{"formula": "amorphous InGaZnO_x (In/Ga/Zn molar ratio 4/1/1)", "case": "O atom (bonded to 3 In and 1 Ga; to 2 In and 1 Ga without the defect; 2.59 Å from the defect) at interstitial H (charge -1; as H on metal; nearest metals In at 1.9 Å, In at 2.0 Å, Ga at 2.8 Å, In at 3.0 Å and In at 3.1 Å)", "xc": "r2SCAN", "remark": "such values missed their lab check; a learned potential made the glass; usually not the lowest form at this charge", "quadrupole coupling C_Q of ¹⁷O [MHz]": 3.82, "field-gradient asymmetry η": 0.85}
{"formula": "wurtzite AlN co-doped with Zn (8.33% of cation sites) and Hf (8.33% of cation sites)", "case": "(0001) film at +3% biaxial strain, one quasi-random Al40Zn4Hf4N48 cell, single domain", "xc": "PBEsol", "remark": "not checked against measurements", "elastic constant C11 [GPa]": 299, "elastic constant C12 [GPa]": 107, "elastic constant C13 [GPa]": 112, "elastic constant C33 [GPa]": 212, "elastic constant C44 [GPa]": 110}
{"formula": "gaseous tris(acetylacetonato)cobalt (Co(acac)3)", "case": "C atom (bonded to 3 H and C; one of 6 alike), isolated molecule", "xc": "r²SCAN ΔSCF on r²SCAN+rVV10 geometries", "core-level C 1s binding energy (from the vacuum level, calibrated to one measured line) [eV]": 290.35, "core-level C 1s binding-energy shift (relative to C bonded to 4 H in gaseous CH4) [eV]": -0.49, "initial-state part of the C 1s shift (relative to C bonded to 4 H in gaseous CH4) [eV]": 0.46, "final-state (screening) part of the C 1s shift (relative to C bonded to 4 H in gaseous CH4) [eV]": -0.95}
{"formula": "amorphous GaZnO_x (Ga/Zn = 1/1)", "case": "Ga atom (bonded to 4 O; 3.74 Å from the defect) at interstitial H (charge -1; as a hydroxyl; nearest metals Zn at 2.3 Å, Ga at 2.3 Å, Ga at 2.5 Å, Ga at 3.2 Å and Zn at 3.3 Å)", "xc": "HSE06 on r²SCAN geometries", "remark": "such values missed their lab check; a learned potential made the glass; it may ionize in a larger cell; metals trap two of the electrons, and in HSE06 such forms are almost never as stable as charge +1; includes a lasting rearrangement of the glass", "quadrupole coupling C_Q of ⁷¹Ga [MHz]": 21.8}
{"formula": "gaseous RhCl2Br⁺", "case": "quartet, cation of: bromodichlororhodium", "xc": "ωB97X-D3(BJ)", "remark": "a ground state's spin is unsure", "Hirshfeld charge on the Rh atom [e]": 0.61, "Hirshfeld charge on each Cl atom [e]": 0.06, "Hirshfeld charge on the Br atom [e]": 0.28, "Hirshfeld spin population on the Rh atom": 1.61, "Hirshfeld spin population on each Cl atom": 0.41, "Hirshfeld spin population on the Br atom": 0.56}
{"formula": "H-terminated Ge(100)-(2×1) (one H per dimer atom)", "case": "etch step (*Ge)2(*GeH)GeF + H2O(g) → (*Ge)(*GeH)GeF(OH) + *GeH (H2O breaking the Ge-Ge back bond), 1.28 nm² cell", "xc": "RPBE//r²SCAN+rVV10", "remark": "not checked against measurements", "adsorption energy before reaction (negative if bound) [eV]": -0.06, "reaction energy (from the separated reactants to the product) [eV]": 0.78}
{"formula": "InAs (F-43m) with C on 1.56% of the As sites (2.8×10²⁰ cm⁻³)", "case": "periodic array of neutral dopants, at the undoped r2SCAN+rVV10 lattice, no spin-orbit coupling", "xc": "TASK on r²SCAN geometries", "remark": "not checked against measurements", "number of free holes per dopant": 1}
{"formula": "bare Ru(0001) versus methylated amorphous SiO2 (a model of SiOCH), with 2.8 Si-CH3 and 1.4 OH per nm²", "case": "initial uptake of tricarbonyl(trimethylenemethane)ruthenium after the inhibitor N,N-dimethylaniline (100 Pa; a layer with a one-molecule gap in each cell wherever it stays), precursor at 10 Pa", "xc": "transition-state theory on r²SCAN+rVV10 (no better than guessing on published processes)", "remark": "this method missed its lab check on sticking probabilities; first steps on ideal surfaces, not a film's selectivity; one patch of a glass that a learned potential made; the limits are for a further step that takes 1 s or no time; the slab may have a lower form; this approach missed its lab check on selectivity; uptake on Ru(0001) may be too high; uptake on SiOCH may be too low", "lower limit of log10 of the uptake rate on Ru(0001) over that on SiOCH (250 °C)": 9.7, "lower limit of log10 of the uptake rate on Ru(0001) over that on SiOCH (350 °C)": 8.9, "upper limit of log10 of the uptake rate on Ru(0001) over that on SiOCH (250 °C)": 11.1, "upper limit of log10 of the uptake rate on Ru(0001) over that on SiOCH (350 °C)": 12.2}
{"formula": "gas-phase dissociative electron attachment e⁻ + Hacac → CH3C(CH)OH + CH3CO⁻", "case": "parent molecule: acetylacetone (enol)", "xc": "PBE0-D3(BJ)//ωB97X-D3(BJ)", "remark": "not checked against measurements", "thermochemical threshold energy at 0 K [eV]": 4.49}
{"formula": "BN (boron nitride)", "sg": "F4̄3m", "case": "(111) ISF, with 2×10²⁰ free holes per cm³", "xc": "r2SCAN", "remark": "not checked against measurements", "fault energy [mJ/m²]": 206}
{"formula": "Ta in the symmetric tilt Σ3(112)/[11̄0] GB of fcc Cu", "case": "one solute atom per 0.63 nm²", "xc": "r2SCAN", "remark": "only its sign was checked against measurements", "Rice-Wang change in the work of separation per solute atom (negative if embrittling) (solute left where the cleavage finds it) [eV]": 0.72, "change in the work of separation per area (solute left where the cleavage finds it) [J/m²]": 0.18}
{"formula": "gaseous CHF2CF2CH2F", "case": "name: 1,1,2,2,3-pentafluoropropane", "xc": "PBE0-D3(BJ)//ωB97X-D3(BJ)", "remark": "not checked against measurements; not a one-electron transition, so may not be a spectrum's first strong band; the ion is at best metastable", "anion vertical detachment energy (the anion is in loosely held pieces) [eV]": 4.66}